Mg2OsRuO8 (space group P2) by DFT-r2SCAN (remark: doubtful) -> net moment 0.16 μB per atom
Fe3As (space group P63/mmc), (0001) surface, 8.4 Å thick film by HSE03 -> net moment 2.31 μB per atom
Mn5ZnGa4 (space group P4/mmm) by DFT (LDA) -> net moment 1.24 μB per atom
TiMnIrZn (space group F-43m) by PBEsol+SOC -> net moment 0.58 μB per atom